We ran r²SCAN on TlEuMo2O8 (P4/nnc) (at 300 K) and found that its lattice thermal conductivity along the a axis within a single 100 nm grain is 0.93 W m-1 K-1, its κ_L ∥ b (within one 100 nm grain) is 0.93 W m-1 K-1 and its lattice thermal conductivity κ_L of an individual 100 nm crystallite along the c axis is 1.1 W m-1 K-1. We ran r2SCAN+rVV10 on Sr4TeS3 (R-3m) (temperature: 600 K) and found that its lattice thermal conductivity along the a axis within a single 100 nm grain is 1.9 W m-1 K-1, its κ_L ∥ b (within one 100 nm grain) is 1.9 W m-1 K-1 and its lattice thermal conductivity κ_L of an individual 100 nm crystallite along the c axis is 1.6 W m-1 K-1.